Simulation summary

* Ge on Ga's site with added H near the interface of amorphous SiO2 on amorphous InGaZnO4, 2.5 Å into the amorphous InGaZnO4 from interface 1: DFT-r2SCAN (remark: one site in one model; this method missed its lab check) O–H bond length in charge state +2 1.009 Å, harmonic-approximation O-H stretch wavenumber ν̃ at q = +2 2879 cm⁻¹, anharmonic ν̃(O–H) stretch, charge state +2 2384 cm⁻¹, harmonic O-D stretching-mode wavenumber in the +2 charge state 2096 cm⁻¹, anharmonic O-D stretch wavenumber at charge state +2 1848 cm⁻¹
* V_O with 2 added H near the a-Al$_{2}$O$_{3}$/a-InGa$_{3}$Zn$_{2}$O$_{8}$ interface, 5.2 Å into the a-Al$_{2}$O$_{3}$ from interface 1: DFT-r2SCAN (remark: one site in one model; the passivant doesn't stay bonded at the defect; this method missed its lab check) O–H bond length in charge state +4 0.969 Å, harmonic-approximation O-H stretch wavenumber ν̃ at q = +4 3706 cm⁻¹, anharmonic ν̃(O–H) stretch, charge state +4 3534 cm⁻¹, harmonic O-D stretching-mode wavenumber in the +4 charge state 2698 cm⁻¹, anharmonic O-D stretch wavenumber at charge state +4 2606 cm⁻¹
* W_Ga-H complex near the a-Al$_{2}$O$_{3}$/a-InGaZnO$_{4}$ interface, 6.7 Å into the a-InGaZnO$_{4}$ from interface 1: DFT-r2SCAN (remark: one site in one model; this method missed its lab check) O–H bond length in charge state +4 0.972 Å, harmonic-approximation O-H stretch wavenumber ν̃ at q = +4 3652 cm⁻¹, anharmonic ν̃(O–H) stretch, charge state +4 3470 cm⁻¹, harmonic O-D stretching-mode wavenumber in the +4 charge state 2659 cm⁻¹, anharmonic O-D stretch wavenumber at charge state +4 2562 cm⁻¹